DFT results

DFT-HSE06 predicts that Si2GeO6 [C222] (remark: doubtful: it includes the strain energy of another functional's geometry) has a ΔE_mix vs. P6222 SiO2 and P6222 GeO2 of 1.917 meV atom⁻¹.